First-principles data

According to DFT (PBE), PtPdSi2 (100) (space group No. 31) (5.3 Å thick) has an average nearest-neighbor distance ⟨dNN⟩ of 2.408 Å, a geometric slab thickness excluding atomic radii of 3.375 Å and a minimum distance between any two atoms of 2.391 Å.